PBEsol gives V_Nb-mediated Au_Nb diffusion in bcc Nb (path: the lowest for long-range travel) (remark: an unconfirmed saddle; this method missed its lab check) a lowest eigenvalue of the saddle-point elastic dipole tensor relative to the orientation-averaged ground state (positive for lattice expansion) of -3.3 eV, a second-largest eigenvalue of the migration dipole tensor P_sad − ⟨P_gs⟩, ground state averaged over its orientations, positive sign for dilation of 3.0 eV and a highest principal value of the activation elastic dipole tensor (saddle point minus orientation-averaged ground state, positive for expansion) of 3.0 eV.
r2SCAN+rVV10 gives zinc blende AlN doped with 16.7% Fe on the cation sites (fully relaxed, single Al40Fe8N48 SQS) (remark: not checked against measurements; an electronic state is unsure) a unit-cell edge length a of 4.395 angstrom.
r2SCAN-D4//ωB97X-D3(BJ) predicts that gaseous GeMe3(NiPr2) (name: (diisopropylamino)trimethylgermane) (remark: not checked against measurements) has an ionisation energy (vertical) of 7.04 eV and an adiabatic IP of 6.67 eV.
r2SCAN gives an O atom (bonded to 4 Zn; 3.54 Å from the defect) at an O vacancy with one H 2.5 Å away (charge -1; as H on metal; the missing O was bonded to 1 In and 3 Zn; the metals nearest to the vacant site are Zn at 1.5 Å, Zn at 1.7 Å, In at 2.1 Å, Zn at 2.1 Å and Zn at 3.1 Å) in amorphous ternary oxide containing indium and zinc in a mole ratio of 1 to 3 (remark: such values missed their lab check; a learned potential made the glass; it may ionize in a larger cell; metals trap two of the electrons, and in HSE06 such forms are almost never as stable as charge +1) a ¹⁷O quadrupolar coupling constant C_Q of 1.83 MHz and an asymmetry parameter η of the electric field gradient tensor of 0.48.
PBEsol ΔSCF on r2SCAN+rVV10 geometries predicts that a C atom (bonded to H and 2 C; one of 3 alike) of intact adsorbed pyridine on hydroxylated hexagonal La2O3(0001) surface at a coverage of 10.0 OH nm⁻² (surface concentration Γ = 0.83 nm⁻²) (remark: not checked against measurements; one of several forms of this termination; the surface is metastable, as it has a lower form; a little less sure, as it converged slowly) has a ΔBE(C 1s) relative to C bonded to H and 2 C in gas-phase pyridine, 3-atom average of -1.04 eV.
HSE06 gives substitutional Rh on the Al site in alpha-Al2O3 [#167] (charge -1, spin 1/2, about C1 symmetry, nucleus: O with 3 Al at 1.77 to 1.89 Å and 1 Rh at 2.16 Å, 2.16 Å from the atom with the most spin) a local p-channel spin population (PAW-sphere projection) of 0.063 electrons.
optB86b-vdW predicts that a bilayer of GaSe-type Ga2SSe (Se-Ga-Ga-S from the bottom) on HfS2 in AbC BccB stacking (bottom-up stacking notation, uppercase anions, strained into a commensurate 1×1 cell) (remark: not checked against measurements) has a vacuum-aligned VBM (upper-side vacuum) of -6.269 eV and an E_CBM − E_vac (top side) of -5.484 eV.
HSE06 predicts that H interstitial near the Si(001) interface with Al2O3 (0.2 Å into the amorphous Al2O3 from interface 1, the upper (001) face of Si against Al2O3, bonded to 1 O at charge +1, bonded to 1 Si at charge -1) (remark: one site in one model; a metastable level; includes a wider rearrangement of the stack; its rebonding leaves an atom further out short of a bond; not converged with the cell's size; its depth differs with its charge; this method missed its lab check) has a thermodynamic charge-state transition energy (+1/0) from the top of the silicon valence band of 1.04 eV, a distance of the (+1/0) trap level below E_C of Si of 0.08 eV, a (+1/0) charge transition level above the VBM of amorphous Al2O3 of 3.25 eV and a separation between the amorphous Al2O3 conduction-band edge and the +1/0 trap level, E_C − E_t of 2.19 eV.
r2SCAN predicts that a Ga atom (bonded to 4 O; 2.66 Å from the defect) at an O vacancy holding two H (charge 0; as two H on metals; the missing O was bonded to 1 Ga and 3 Zn; nearest metals Zn at 1.6 Å, Ga at 2.0 Å, Zn at 2.2 Å, Zn at 2.3 Å and Ga at 3.3 Å) in amorphous Ga-Zn oxide (Ga:Zn = 1:5) (remark: such values missed their lab check; a learned potential made the glass) has a quadrupole interaction constant C_Q of the ⁷¹Ga nucleus of 14.8 MHz and an asymmetry parameter η of the electric field gradient tensor of 0.23.
RPBE predicts that diffusion of the interstitial O along the coincidence interface of B20 CoSi(001) with Ti-terminated TiN(111) (near-coincidence 6:15 cell, rotated through 0°, TiN layer under 1.5% and -2.4% in-plane strain) (remark: the same calculation in r2SCAN missed its lab check; an idealized interface; not relaxed in its magnetic state; the interface was relaxed in a higher electronic state) has a [100] migration barrier of 1.56 eV, a [010] migration barrier of 1.85 eV, a lowest activation energy for migration along the boundary minus that in the bulk of 0.63 eV and a migration barrier in the easiest direction minus the bulk's, plus the segregation energy of -3.13 eV.
r2SCAN+rVV10 gives the etch step (*N)3Si(NH2) + HCl(g) → (*N)2SiCl(NH2) + *NH (HCl breaking the Si-N back bond) on amorphous Si3N4 with 4.3 NH2 and 4.3 NH per nm² (initial first coordination shell of one Si: four N neighbors at 1.73, 1.73, 1.79, 1.79 Å, in-plane cell area 1.16 nm²) (remark: one patch of a glass that a learned potential made; one site of one small amorphous model; the saddle covers only a later part of the step; the surface is metastable, as it has a lower form) a ZPE correction to E_a (from the adsorbed state) of 0.01 eV and a ΔZPE of the transition state relative to the separated reactants of 0.16 eV.
optB88-vdW//rev-vdW-DF2 predicts that RuO4* → RuO3* + O* on Ru(10-15) already carrying 8.9 × 10¹⁴ CO/cm² (in-plane cell area 1.35 nm²) (remark: the same calculation in rev-vdW-DF2 missed its lab check on clean surfaces' barriers; the layer rearranges into a higher form than its reference, and a lower one may exist; the barrier may be too high, as the path starts above the reactants' lowest state; the search may have missed a lower arrangement of the layer; the saddle is mainly another motion than the bond's breaking) has an activation energy (E_a) relative to the adsorbed reactant state of 0.52 eV.
ωB97X-D3(BJ) predicts that the gas-phase oxidative addition Co(CO)3 + CH3OH → CoH(CH3O)(CO)3 (remark: the path may end in a higher isomer of the product) has a Hirshfeld partial charge on Co in the reaction product of 0.06 e.
LAK on r2SCAN geometries predicts that Ge-substituted R3m InGaZnO4 (Zn-site fraction 4%, dopant density 4.9×10²⁰ cm⁻³) (crystal with separate Ga and Zn layers, neutral dopants in a periodic supercell, undoped r2SCAN lattice parameters, without SOC) (remark: the same calculation in HSE06 missed its lab check) has a c-axis electron conductivity mass of the pristine host under equivalent rigid-band n-type doping of 0.426 m0 and a m_opt,⊥c (undoped host, RBA, matched electron concentration) of 0.412 m0.
r2SCAN gives an In atom (bonded to 6 O at 2.07 to 2.31 Å) in amorphous In-Zn oxide (In:Zn = 1:1) (defect-free, quenched sample 6) (remark: such values missed their lab check, which had only other elements; a learned potential made the glass) a C_Q(¹¹⁵In) of -215 MHz and an asymmetry parameter η of the electric field gradient tensor of 0.56.
HSE06 ΔSCF on r2SCAN+rVV10 geometries gives a C atom (in C5HF6O2; bonded to H and 2 C) of reacted hexafluoroacetylacetone (enol) (split into C5HF6O2 (on In) and H (on O)) on hydroxyl-terminated bixbyite In2O3(111) with 3.4 bridging OH groups per square nanometer (surface concentration Γ = 0.56 nm⁻²) (remark: not checked against measurements; other products may be lower) a ΔBE(C 1s) vs. C bonded to H and 2 C in Hhfac(g) of -2.39 eV.
TASK gives an O vacancy with 2 H atoms added near the interface between orthorhombic Hf0.5Zr0.5O2(100) and amorphous Al2O3 (0.0 Å into the a-Al2O3 from interface 1) (remark: one site in one model; the same calculation in HSE06 missed its lab check) an ε(+2/0) above the valence band of orthorhombic-phase Hf0.5Zr0.5O2 of 3.30 eV and an ε(0/-2) above the valence band of orthorhombic-phase Hf0.5Zr0.5O2 of 4.84 eV.
HSE06 predicts that a vacancy–Li defect pair (V_Si–Li_i) in diamond cubic Si [#227] (charge +1, spin 1, about C3v symmetry, nucleus: Si with 4 Si at 2.35 to 2.39 Å, 6.68 Å from the atom with the most spin, mean of 3 alike) has a spin-up minus spin-down electron count in the atom's Voronoi cell of -0.015 electrons, a l = 0 projected spin population in the atom's PAW sphere of -0.001 electrons and a local p-channel spin population (PAW-sphere projection) of -0.007 electrons.
r2SCAN-D4/SMD//B3LYP-D4 with no outer waters predicts that the aqueous equilibrium [Zn(NO3)2(H2O)4] + NO3⁻ ⇌ [Zn(NO3)3(H2O)3]⁻ + H2O (ligand, in any protonation state: nitrate) (remark: the same calculation in ωB97M-V/SMD missed its lab check; the method's mean absolute error on like measurements is 10.1 log units) has a base-10 logarithm of the binding constant K at 25 °C of 0.2.
TASK predicts that P-vacancy defect near the interface of a pseudomorphically strained In0.5Ga0.5As epilayer on InP(001) (2.3 Å inside the InP layer from interface no. 1, 4-fold In coordination) (remark: one site in one model; the same calculation in HSE06 missed its lab check) has an effective U for charge state +2 of -0.53 eV, an effective U for charge state +1 of 1.30 eV and an effective U for charge state 0 of -0.16 eV.
PBEsol gives the band of the antisymmetric deformation of CH3 bonded to Si (6 modes per cell) at the reacting site before the step O-SiMe3* + Al2Me6 → O-Al2Me5* + SiMe4 (earlier: SiMe3(NMe2) binds at O-H and loses NMe2 as HNMe2) on α-cristobalite SiO2(101) surface with 4.9 single silanol groups per nm² (in-plane cell area of 1.6 nm²) (remark: such values missed their lab check in r2SCAN+rVV10) an intensity-weighted band center in the harmonic approximation of 1390 cm^-1.
HSE06 at r2SCAN's lattice gives substitutional Mg on the Si site in 4H-SiC (4H polytype, charge 0, C3v symmetry, local vibrational mode: the 2nd highest of 3, mostly of atoms other than the defect's Mg, 2-fold degenerate, in a phonon gap) (remark: its lab check passed, but had no case like this) a harmonic wavenumber for a supercell of 96 lattice sites with single-k-point sampling of 642 cm^-1.
r2SCAN with a full core hole gives an O atom (neighbours In at 2.04 Å (which has 5 O), In at 2.12 Å (6 O), In at 2.23 Å (6 O), Zn at 2.25 Å (5 O); 3.05 Å from the defect) at an O vacancy (charge +2; the missing O was bonded to 2 In, 1 Ga and 1 Zn; nearest metals In at 2.3 Å, Zn at 2.5 Å, Ga at 2.8 Å, In at 2.8 Å and Ga at 3.0 Å) in amorphous In-Ga-Zn-O (In:Ga:Zn = 1:1:2) (spectrum broadened by 1 eV, photon energies calibrated using the experimental ZnO peak) (remark: not checked against measurements; a learned potential made the glass) an O K-edge σ_abs at peak 1 of 2 of 0.89 Mb and a σ_abs at O K-edge peak 2 of 2 of 0.78 Mb.
RPBE gives diffusion of the pair of substitutional As and a vacancy on Si sites along the (114)[1-10] symmetric tilt grain boundary in C11b MoSi2 (remark: not checked against measurements) a segregation energy relative to the same defect in bulk MoSi2 (negative = favourable) of -2.29 eV.